Calculations on the etch step (*Si)2SiCl2 + Cl(g) → (*Si)SiCl3 + *Si• (Cl• breaking the Si-Si back bond; once the site has reacted with 1 HCl) on Si(111) capped by a monolayer of H, one on each topmost Si (1.15 nm² surface cell) with r2SCAN+rVV10 (remark: the path was followed in a higher electronic state) yield a length of the new Si-Cl bond in the product of 2.06 Å.